DFT results

According to r2SCAN, an ordered alloy with S on 1 of 16 Cu sites in Cu (Fm-3m) (neutral Cu15S cell of symmetry Im-3m) (remark: good to about 1 Å³) has a volume change per S atom relative to the pure host of 4.1 Å³.